Computed values

Formula	Space group	System	Method	Remark	Enthalpy of formation [eV atom⁻¹]	observed
CuLu2N3	Immm	-	DFT-HSE06	doubtful: it includes the strain energy of another functional's geometry	-0.9	-
CoSi2	I4/mcm	-	RPA@r2SCAN	-	-0.2	CoSi2 (CaF2 type, Fm-3m): formation enthalpy = -23.6 kcal/mol (298 K)
stillwellite-type SrBPO5	P3221	-	DFT (LDA)	-	-3.1	-
Cr2Re3	P4/mmm	-	mBEEF	-	0.1	-
Mn3Zr2Sb4	P2/m	-	DFT-PBE	-	-0.2	-
In3P2As	P-4m2	P-4m2 order with 44% unlike pairs	DFT-HSE06	-	-0.3	-
InCo2Y2	P4/mbm	-	DFT-HSE06	doubtful: it includes the strain energy of another functional's geometry	-0.3	-
Al4In2As3Sb3	P3m1	-	PET-OMAD-S+D3(BJ) (machine-learned potential)	-	-0.1	-
Zn3Mg3Ni4Sr2	P6/mmm	-	DFT-PBEsol	-	-0.1	-
Li4Au	I4/m	-	r2SCAN+SOC	-	-0.3	-
Rh5Nb	Cmmm	-	MACE-MPA-0 (machine-learned potential)	-	-0.3	-
Pt8MoV	P4/m	-	BLYP	doubtful: it includes the strain energy of another functional's geometry	-0.2	-